First-principles data

a Heusler FeCo2In(110) slab (8.3 Å slab) was studied in PW91, where its average DOS within approximately ±0.2 eV of the Fermi level equals 0.913 states/eV per atom, its spin polarization near the Fermi level equals -45.87 % and its maximum spin magnetic moment on a single atom equals 2.847 Bohr magnetons.

Within DFT-PBE, CsRbSb4S8 (space group P1) is found to have a reciprocal of the direction-averaged inverse hole effective mass of 1.461 m_0 and an E_mix (ref. CsSb2S4 and RbSb2S4, both P-1) of 1.206 meV per atom.

Within DFT-r2SCAN, tin on the titanium site in Sr2TiTaO6 (space group P4/mmm, #123) (on 1 of 4 sublattice sites) is found to have an a-axis length of 4.002 Å, a lattice constant c of 8.012 Å, an average distance from the impurity site to the 6 nearest atoms of 2.032 Å and a change in average atomic volume of 1.432 %.

A neutral strontium-on-barium antisite defect in Ba2SrP2O8 (space group R-3m, #166) (26 atoms per supercell) was studied in WC, where its theoretical maximum gap around the Fermi energy equals 5.441 eV and its theoretical gap between the highest occupied and lowest unoccupied levels equals 5.441 eV.

Within DFT-PBE, carbon on the nitrogen site in ScGa2AlN4 (space group P-42m, #111) (25% C-doped) is found to have a theoretical maximum gap around the Fermi energy of 1.387 eV and a theoretical gap between the highest occupied and lowest unoccupied levels of 0.369 eV.

an orthorhombic ZnGeN2(100) slab (space group Pna2_1, #33) (5.4 Å slab) was studied in DFT (LDA), where its surface energy γ equals 1.82 J/m^2.

A neutral niobium vacancy in 1T-NbS2 (27-atom simulation cell, +1% equibiaxial strain parallel to (0001)) was studied in DFT-PBE, where its average DOS within approximately ±0.4 eV of the Fermi level equals 0.388 states/eV per atom.

A sheet of Sn2S3Se (space group Cm) (2 layers) was studied in DFT (LDA) (remark: doubtful), where its VBM depth below vacuum equals 6.44 eV.

Within SevenNet-l3i5 (machine-learned potential), a neutral beryllium vacancy in α-BeSO4 (30-atom supercell, elemental reference states) is found to have an E_f of 9.23 eV.

an ordered Ga0.6Al0.4Sb(11-20) slab (space group R3m, #160) (8.8 Å slab) was studied in AM05, where its CBM depth below vacuum equals 3.74 eV.

Within r2SCAN+SOC, a BaSi2(11-20) slab (space group P6/mmm, #191) (16.4 Å slab) (remark: doubtful: it includes the strain energy of another functional's geometry) is found to have a surface energy γ of 0.31 J/m^2.

An isolated sheet of In2O2ClBr (space group Pmm2, #25) (thickness of 2 layers) was studied in PBE+D3(BJ), where its average nearest-neighbor distance equals 2.302 Å, its thickness between the outermost atoms equals 14.23 Å and its mean layer spacing equals 8.419 Å.